Computed values

monoclinic K2BiCu3F12 (No. 12)
functional: r²SCAN+U
net moment: 0.00 μB/atom

orthorhombic Fe2Ni3Rh (No. 65)
functional: r²SCAN
net moment: 1.53 μB/atom

triclinic ordered K0.5Na0.5O3 (No. 2)
functional: r²SCAN
net moment: 0.00 μB/atom

monoclinic Sr2Fe2As2N (No. 12)
functional: r²SCAN
net moment: 0.00 μB/atom

monoclinic CsSrNp2O7 (No. 12)
functional: r²SCAN+U
net moment: 0.00 μB/atom

monoclinic Rb2KPuCl6 (No. 14)
functional: r²SCAN+U
net moment: 0.50 μB/atom

KLi6ZrO6 (R-3m)
functional: r²SCAN
net moment: 0.07 μB/atom

orthorhombic CuIn2S4 (No. 74)
functional: r²SCAN
net moment: 0.00 μB/atom

hexagonal Mn3Ge (P63/mmc)
functional: r²SCAN
net moment: 0.66 μB/atom
experimental value: Mn3Ge (D0_22, I4/mmm): saturation moment per atom 0.23 μB (298 K, composition Mn3.4Ge)

orthorhombic EuCuScS3 (No. 63)
functional: r²SCAN
net moment: 0.00 μB/atom

Fe5O(PO4)3 (P-1)
functional: r²SCAN+U
net moment: 0.00 μB/atom

monoclinic CaFeTaO5 (No. 15)
functional: r²SCAN+U
net moment: 0.00 μB/atom

MnRuIr6 (P-6m2)
functional: r²SCAN
net moment: 0.00 μB/atom

tetragonal Fr4PuO5 (No. 79)
functional: r²SCAN+U
net moment: 0.00 μB/atom

orthorhombic FeTaO4 (No. 60)
functional: r²SCAN+U
net moment: 0.00 μB/atom

orthorhombic La3Zn2Ga (No. 65)
functional: r²SCAN
net moment: 0.00 μB/atom

tetragonal BaMnF4 (No. 141)
functional: r²SCAN+U
net moment: 0.00 μB/atom

rhombohedral SrIr2Zn (No. 166)
functional: r²SCAN
net moment: 0.05 μB/atom

Nb2VFe5B2 (P4/mbm)
functional: r²SCAN
net moment: 0.03 μB/atom

orthorhombic VPd5Pt2 (No. 55)
functional: r²SCAN
net moment: 0.09 μB/atom

monoclinic K2NaPuCl6 (No. 14)
functional: r²SCAN+rVV10
net moment: 0.00 μB/atom

rhombohedral CsRbV2Cl8 (No. 148)
functional: r²SCAN+U+rVV10
net moment: 0.33 μB/atom

triclinic KVI4 (No. 2)
functional: r²SCAN+U+rVV10
net moment: 0.00 μB/atom

trigonal KPu2Br6 (No. 162)
functional: r²SCAN+rVV10
net moment: 1.22 μB/atom

Fe2Ti3P6O24Te (P1)
functional: r²SCAN+U
net moment: 0.17 μB/atom

monoclinic C10H6Br2Cl2CuF2N2 (No. 14)
functional: r²SCAN+rVV10
net moment: 0.04 μB/atom

tetragonal TaV5Mo2 (No. 139)
functional: r²SCAN
net moment: 0.28 μB/atom

triclinic Zn2MnNbO6 (No. 1)
functional: r²SCAN+U
net moment: 0.00 μB/atom

LaTiSi2O7 (C2)
functional: r²SCAN+U
net moment: 0.09 μB/atom

orthorhombic Eu3RuO7 (No. 63)
functional: r²SCAN
net moment: 0.00 μB/atom

rhombohedral Ba8Pt3Ag (No. 166)
functional: r²SCAN+rVV10
net moment: 0.04 μB/atom

Ba3YbRu2O9 (P63/mmc)
functional: r²SCAN
net moment: 0.07 μB/atom